Simulation summary

AlBN2 (space group P-6m2) (P = 2 GPa) was studied in LDA, where its CBM effective mass equals 0.57 m_e.
alpha-sodium hydroxide (space group Cmcm) (+3.6% shear deformation between [100] and [010]) was studied in GGA-PBE, where its avg. NN distance rNN equals 1.426 Å, its minimum first-shell distance around O equals 0.973 Å and its d_max from O to its first coordination shell equals 0.973 Å.
ordered Mg0.5Hg0.5S (space group R3m) was studied in r²SCAN, where its lattice constant a equals 4.107 Å, its c equals 19.95 Å, its theoretical density equals 4.939 g/cm³, its avg. NN distance rNN equals 2.479 Å, its minimum first-shell distance around Hg equals 2.554 Å and its d_max from Hg to its first coordination shell equals 2.563 Å.
Within LDA, LaBiFe2O6 (space group R3) (under biaxial strain of +1.6% in the (0001) plane) is found to have a DOS within ~0.2 eV of EF of 0.734 states/eV per atom, a spin polarization around the Fermi energy of -52.24 % and a largest on-site spin moment of 3.053 μB.
MoCrO6 (space group Amm2) (+1.5% biaxial strain in the (001) plane) was studied in r²SCAN, where its lattice constant a equals 6.948 Å, its b-axis lattice constant equals 5.875 Å, its c equals 5.618 Å, its theoretical density equals 3.533 g/cm³, its avg. NN distance rNN equals 1.690 Å and its minimum first-shell distance around Cr equals 1.593 Å.
Within GGA-PBE, RuCoAl2 (space group Fm-3m) is found to have a mean Fermi speed of 4.720 10⁵ m/s, an arithmetic mean of the Voigt and Reuss shear moduli of 112.2 GPa, an E_VRH of 281.5 GPa, a C11 of 322.7 GPa, a C12 of 125.1 GPa and a C44 of 122.2 GPa.
BaSr2Pb3O9 (space group P-3m1) was studied in GGA-PBE (remark: doubtful), where its DOS within ~0.4 eV of EF equals 0.116 states/eV per atom.
AlAgCu2 (space group P-3m1) was studied in GGA-PBEsol, where its E_form equals -0.02 eV/atom.
TiTaW (space group Imma) (uniaxial strain ε = -1.2% along [001]) was studied in GGA-PBEsol, where its atomic volume equals 16.6 Å3/atom.
Within PET-OMat-S (machine-learned potential), B4C2Ge (space group R3m) (at 3 GPa) is found to have an atomic volume of 8.4 Å3/atom.
cubic SrF2 (space group Fm-3m) was studied in GGA-PBE, where its computed E_gap equals 7.03 eV.
Pb3CoNb2O9 (space group Cm) was studied in PBE+U, where its largest on-site spin moment equals 2.730 μB.
MoSeTe (space group P-6m2) (under biaxial strain of -1.5% in the (0001) plane) was studied in rVV10 (remark: without LO-TO splitting), where its top zone-centre optical mode equals 322 cm⁻¹.
A sheet of Ge2SSe was studied in GGA-PBE (remark: doubtful: it relaxed to a cell whose proportions differ from the given one's by over 8%), where its computed min. direct gap equals 1.558 eV.
Within GGA-PBEsol, AlScO3 (space group P3m1) is found to have an E_form of -3.21 eV/atom.
SnCdTe2 (space group R-3m) was studied in GGA-PBEsol, where its atomic volume equals 28.9 Å3/atom.
Within rev-vdW-DF2, MnBi2Te4 (space group R-3m) (under biaxial strain of -3% in the (0001) plane) is found to have a magnetic moment of 0.71 μB/atom.
Within RPBE, B1 scandium antimonide is found to have a C44 of 23.14 GPa.
MnFePtNi5 (space group P4/mmm) (under biaxial strain of -1.5% in the (100) plane) was studied in BLYP, where its DOS within ~0.2 eV of EF equals 0.755 states/eV per atom, its spin polarization around the Fermi energy equals -35.51 % and its largest on-site spin moment equals 3.157 μB.
Within GGA-PBEsol, CaLaMn2O6 (space group Fm-3m) is found to have a magnetic moment of 0.69 μB/atom.
In6AlP3Sb4 (space group R3m) (P = 0.5 GPa) was studied in GGA-PBEsol, where its volume change equals -0.927 %.
Within PET-OMat-S (machine-learned potential), TaNbCN (space group P3m1) is found to have a C44 of 40.74 GPa.
Within GGA-PBEsol, Pb2ZrSnO6 (space group Amm2) is found to have a mh* (harmonic average over directions) of 0.635 m_e.
Within GGA-PBEsol, ordered Hf0.5Ti0.5NbN2 (space group Pmm2) is found to have an atomic volume of 10.4 Å3/atom.
Within r²SCAN, Li3Fe3PdO8 (space group R-3m) is found to have a theoretical density of 4.777 g/cm³, an avg. NN distance rNN of 2.044 Å, a lattice constant a of 5.928 Å, a c of 14.49 Å and an average Pd-site bond length (6 nearest neighbors) of 2.001 Å.
ordered Ba0.5Sr0.5Hf0.5Ti0.5O3 (space group F-43m) was studied in r²SCAN, where its E_form equals -3.60 eV/atom.
MoSi2-type AlAu2 was studied in PET-OMat-S (machine-learned potential), where its E_form equals -0.32 eV/atom. In experiments on AlAu2 (γ), the formation enthalpy is -104.7 kJ/mol.
Within AM05, a sheet of carbon (under an in-plane biaxial strain of +0.8%) (remark: without LO-TO splitting) is found to have a top zone-centre optical mode of 1561 cm⁻¹.
Within GGA-PBEsol, ordered In0.75Al0.25P (space group Cm) (remark: without LO-TO splitting) is found to have a top zone-centre optical mode of 394 cm⁻¹.
Ti2Pt2GeSi (space group P-4m2) was studied in PW91, where its computed E_gap equals 0.84 eV.
Within WC, Pb2ZrHfO6 (space group R3m) is found to have a CBM effective mass of 0.35 m_e.
CdMnTe2 (space group Cm) (+2.25% shear deformation between [100] and [010]) was studied in LDA (VWN), where its largest on-site spin moment equals 4.094 μB.